DFT results

compound, symmetry, functional, remark, mixing energy relative to SrInGeH and SrInSnH in the P3m1 structure [meV per atom]
Sr3In3Sn2GeH3, No. 146, HSE, doubtful: it includes the strain energy of another functional's geometry, 1.448